According to PBE, SrZrGaSb (Amm2) (+2% uniaxial strain along [100], other dimensions held) (remark: doubtful) has an E_strain of 2.966 meV/atom.
At the LDA level, ZrTiO4 (I-4m2) (-3% biaxial strain in the (001) plane) shows an E_strain of 19.88 meV/atom and a mean in-plane stress σ∥ (positive = tensile) of -8.256 GPa.
According to PET-OMat-S (machine-learned potential), rhombohedral W₄Cr (R3̄m) (-2% (112̄0) biaxial strain) has an E_strain of 19.20 meV/atom and a mean in-plane stress σ∥ (positive = tensile) of -10.43 GPa.
At the PBEsol level, tetragonal ordered SrHf₀.₅Ti₀.₅O₃ (I4/m) (+2.4% (110) biaxial strain) (remark: doubtful) shows an E_strain of 16.16 meV/atom.